First-principles data

orthorhombic ordered In0.5Ga0.5P (Aem2, no. 39) was studied in PW91 (remark: doubtful: it includes the strain energy of another functional's geometry), where its relative energy vs. Pmn21 ordering equals -2.873 meV atom⁻¹. MgZnO2 (P1) (Cm order with 58% unlike pairs) was studied in DFT-PBE, where its relative energy vs. Pmn21 ordering equals -1.184 meV atom⁻¹. SnSiO4 (Cmmm) (Pm order with 67% unlike pairs) was studied in DFT-PBE (remark: doubtful: it includes the strain energy of another functional's geometry), where its relative energy vs. Pmn21 ordering equals -10.13 meV atom⁻¹. Within DFT-PBEsol, monoclinic ordered InTe0.5S0.5 (Cm, no. 8) (remark: doubtful: it includes the strain energy of another functional's geometry) is found to have a relative energy vs. Pmn21 ordering of -9.149 meV atom⁻¹. Within PET-OMat-S (machine-learned potential), orthorhombic FeMnP2 (Pmc21, no. 26) is found to have a relative energy vs. Pmn21 ordering of -2.234 meV atom⁻¹. Within PET-OMat-S (machine-learned potential), monoclinic ordered SnS0.5Se0.5 (Cm, no. 8) (remark: doubtful: it includes the strain energy of another functional's geometry) is found to have a relative energy vs. Pmn21 ordering of -0.412 meV atom⁻¹. Within DFT-PBE, monoclinic NiFeB2 (P21/c, no. 14) (remark: doubtful: it includes the strain energy of another functional's geometry) is found to have a relative energy vs. Pmn21 ordering of -2.796 meV atom⁻¹. orthorhombic ordered Hf0.5Zr0.5Si (Pmc21, no. 26) was studied in PET-OMAD-S (machine-learned potential), where its relative energy vs. Pmn21 ordering equals 1.556 meV atom⁻¹. Within DFT-PBE, InGaAs2 (Fdd2) (remark: doubtful: it includes the strain energy of another functional's geometry) is found to have a relative energy vs. Pmn21 ordering of -5.403 meV atom⁻¹. Within rigid-ion Morse (force field), orthorhombic ordered Mg0.25Zn0.75O (Pmc21, no. 26) (Pmc21 order with 33% unlike pairs) is found to have a relative energy vs. Pmn21 ordering of -0.079 meV atom⁻¹. monoclinic Cu3PS4 (Pc, no. 7) was studied in PBE+D3 (remark: doubtful: it includes the strain energy of another functional's geometry), where its relative energy vs. Pmn21 ordering equals 138.4 meV atom⁻¹. HfTiO4 (Pmma) (Pmma order with 0% unlike pairs) was studied in PET-OMAD-S (machine-learned potential), where its relative energy vs. Pmn21 ordering equals -4.656 meV atom⁻¹. Within r2SCAN+rVV10, triclinic ordered Sn0.5Ge0.5S (P1, no. 1) (remark: doubtful: it includes the strain energy of another functional's geometry) is found to have a relative energy vs. Pmn21 ordering of -4.186 meV atom⁻¹. Within DFT-PBE, orthorhombic WZn3N4 (Pmc21, no. 26) (remark: doubtful: it includes the strain energy of another functional's geometry) is found to have a relative energy vs. Pmn21 ordering of 141.7 meV atom⁻¹. orthorhombic ordered GeS0.5Se0.5 (Pmc21, no. 26) was studied in rev-vdW-DF2, where its relative energy vs. Pmn21 ordering equals 0.249 meV atom⁻¹. orthorhombic ordered Ga0.5Al0.5As (Pmc21, no. 26) was studied in DFT-PBE, where its relative energy vs. Pmn21 ordering equals 0.666 meV atom⁻¹.